When magnesium tantalum niobium nitride (Mg3TaNb2N6) (space group C2/m, No. 12) is calculated with DFT-HSE06 (remark: doubtful: it includes the strain energy of another functional's geometry), the ΔH_f is -1.1 eV atom⁻¹. When Mg3BN3 (space group P4/mmm, No. 123) (+3.6% shear strain between [110] and [001]) is calculated with DFT-r2SCAN, the theoretical smallest direct gap is 0.909 eV. We ran vdW-DF2 on Ga2BNP2 (space group Cm, No. 8) and found that its ΔH_f is -0.2 eV atom⁻¹. We ran PET-OMat-S (machine-learned potential) on palladium gallium silicide (Pd2GaSi) (space group P4/mmm, No. 123) and found that its isotropic shear modulus μ (Hill approximation) is 25.03 GPa, its Young's modulus (Voigt–Reuss–Hill average) is 70.41 GPa, its second-order elastic constant C11 is 173.1 GPa, its second-order elastic constant C12 is 114.7 GPa, its second-order elastic constant C13 is 108.0 GPa and its second-order elastic constant C33 is 137.0 GPa. When silver oxide (AgO) (space group P4_2/mmc, No. 131) is calculated with DFT-PBEsol, the intrinsic resistivity at 300 K is 78 uOhm cm. We ran DFT-PBEsol on the Ir-Cu-Al compound IrCu4Al3 (space group P3m1, No. 156) and found that its bulk elastic modulus is 147 GPa. When lead magnesium tin telluride (Pb2MgSnTe4) (space group R3m, No. 160) (-2% biaxial strain in the (11-20) plane) is calculated with DFT (LDA), the E(ε) − E(0) is 7.256 meV atom⁻¹ and the mean in-plane stress (negative in compression) is -1.968 GPa. When Ga5P2As2Sb (space group I-4m2, No. 119) is calculated with SOGGA, the direction-averaged hole mass m_h (harmonic mean) is 0.117 m_e. We ran DFT-PBEsol on NaAlSe2 (space group C2/c) (+0.8% biaxial strain in the (001) plane) and found that its lowest q = 0 optical phonon frequency ν_opt (minus sign if imaginary) is 65.07 1/cm. When scandium titanium tin nitride (Sc2TiSnN) (space group P4/mmm, No. 123) is calculated with DFT-r2SCAN, the unit-cell parameter a is 4.498 Å, the c-axis lattice parameter is 4.112 Å, the ρ is 5.400 g/cc and the average distance from each atom to its closest neighbor is 2.331 Å. When cerium tin oxide (CeSnO4) (space group P4/mmm, No. 123) (-1.5% biaxial strain in the (001) plane) is calculated with DFT-HSE06, the strain along the (001) plane normal is 0.693 %. We ran r2SCAN+rVV10 on the Ta-Co-Al compound Ta2CoAl3 (space group R-3m, No. 166) (at 5 GPa) and found that its theoretical bandgap is 0.0 eV.